{"formula": "rhombohedral ordered Cd0.5Zn0.5S", "sg": "R3m, no. 160", "case": "(11-20) surface plane, t_film = 8.0 Å", "xc": "PBE", "surface energy [J/m2]": 0.3}
{"formula": "tetragonal B2Te5", "sg": "I4/m, no. 87", "case": "(1 0 0) surface plane, t_film = 8.0 Å", "xc": "PBE+D3(BJ)", "remark": "doubtful: it includes the strain energy of another functional's geometry", "surface energy [J/m2]": 0.4}
{"formula": "chalcopyrite CuInTe2", "case": "(1 1 0) surface plane, t_film = 8.7 Å", "xc": "PBE", "remark": "doubtful: it includes the strain energy of another functional's geometry", "surface energy [J/m2]": 0.3}
{"formula": "PdNiGeSi", "sg": "P21/m", "case": "(001) surface, 12.0 Å film", "xc": "PBEsol", "surface energy [J/m2]": 1.5}